Simulation summary

cubic Ir (Fm3̄m, cubic), close-packed B-type step (triangular microfacet) on the (111) surface, vicinal model: unreconstructed (775), single-height steps, terrace width = 14.9 Å; DFT (PBEsol); lowering of the step energy by relaxation (per period): 187 meV; number of missing neighbours per period (within 3.25 Å, beyond the terraces'): 2; step period: 2.71 Å; step height: 2.21 Å
amorphous InGaZnO4 of low density (5.24 g/cm³), In atom (neighbours O at 2.02, 2.07, 2.11, 2.13 and 2.39 Å; nearest metal Ga at 3.01 Å; 4.32 Å from the defect) at an O vacancy (charge +1; the missing O was bonded to 1 In, 1 Ga and 1 Zn; nearest metals Ga at 1.7 Å, In at 2.2 Å, Zn at 3.0 Å, Zn at 3.4 Å and Zn at 3.8 Å); LAK on r²SCAN geometries (remark: not checked against measurements; a learned potential made the glass; the isotropic part lacks core polarization; this form is never the stable one in HSE06); isotropic ¹¹⁵In hyperfine coupling: 15.3 MHz; principal ¹¹⁵In hyperfine value (smallest in size): 14.1 MHz; principal ¹¹⁵In hyperfine value (middle in size): 14.5 MHz; principal ¹¹⁵In hyperfine value (largest in size): 17.2 MHz
BaSnO₃ with the perovskite structure, (111) film at 0% biaxial strain, space group Pm-3m; r²SCAN+rVV10 (remark: not checked against measurements); effective coordination number of Sn: 6; largest displacement of Sn from its ideal site: 0.00 Å; largest displacement of O from its ideal site: 0.00 Å
insertion reaction MoF₅ + SiCl₂ → Mo(SiCl₂F)F₄ in the gas phase; PBE0-D3(BJ)//ωB97X-D3(BJ) (remark: the same calculation in ωB97M-V missed its lab check on transition metals' reaction enthalpies); reaction enthalpy at 298 K: -206.6 kJ/mol